Computed values

* the reaction CH3CH2CHC* → CH3CHCHC* + H* on Ir(100): optB88-vdW//rev-vdW-DF2 (remark: the same calculation in rev-vdW-DF2 missed its lab check) activation barrier from the adsorbed reactant 0.60 eV